Computed values

ordered Mo0.25W0.75 (No. 10)
functional: rMS-RPBEl
calculated band gap: 0.00 eV

intermetallic Co2Ir2Ni (No. 8)
functional: r²SCAN+rVV10
density of states within about 0.4 eV of the Fermi energy: 1.014 states/eV per atom
spin polarisation near the Fermi level: -22.64 %
largest atomic spin magnetic moment: 2.074 μB

Cs3Br2Cl (Cmcm)
functional: DFT (r2SCAN)
atomic volume: 46.7 Å^3/atom

sodium ruthenium fluoride NaRuF6 (No. 148)
functional: MS2
calculated band gap: 1.85 eV

BaCoSiO6 (P312), on the lattice of BaIrSiO6
functional: HSE12s
remark: doubtful: the run may have ended in a false, metastable or unconverged electronic or spin state
largest atomic spin magnetic moment: 2.405 μB

intermetallic BaZnCu (No. 187)
functional: DFT (PBEsol)
atomic volume: 25.0 Å^3/atom

zirconium hafnium nickel silicide ZrHfNiSi3 (No. 38)
functional: WC
remark: doubtful: it includes the strain energy of another functional's geometry
ΔH_f: -0.56 eV per atom

cesium silver fluoride CsAgF2 (No. 166), using the RbAgF2 cell parameters
functional: DFT (PBEsol)
remark: without LO-TO splitting
highest Γ-point phonon frequency: 533 cm^-1

NbMoSi4 (C2/m), at 4.5 GPa
functional: hybrid DFT (HSE06)
lowest optical-branch frequency at the BZ center (negative for an imaginary mode): 208.1 cm^-1

AlGe2Sb (No. 122)
functional: HISS
calculated band gap: 1.10 eV

cadmium tin telluride Cd3SnTe4 (No. 121)
functional: mBEEF
harmonic mean of the directional hole effective masses: 0.669 mₑ

VGe2 (vanadium digermanide) (No. 139)
functional: HSEsol
density of states within about 0.2 eV of the Fermi energy: 0.317 states/eV per atom
average Fermi velocity: 6.433 10⁵ m/s